Calculated properties

According to PBEsol, Co6NbTa (space group P-6m2) (-2.4% isotropic strain within the (0001) plane) has a cell length a of 4.986 Å, a cell parameter along the c axis of 4.166 Å, a density of 11.62 g/cm^3, a ⟨dNN⟩ of 2.409 Å, a shortest Nb–neighbor distance in the first coordination shell of 2.494 Å and a longest Nb–X distance (X = first-shell neighbor) of 2.569 Å.
According to HSEsol, CsNbS3 (space group Pm-3m) has a calculated bandgap of 0.00 eV.